Calculated properties

Within HSE06, interstitial F in monoclinic hafnium oxide (net spin 1 μB at charge 0 and 0 μB at charge -1, in a metastable form at charge -1) (remark: such energies were too low in their lab check) is found to have a vertical transition energy for radiative electron capture, initial charge state 0 of 2.11 eV and a vertical photoionization energy for electron emission from charge state -1 of 5.52 eV.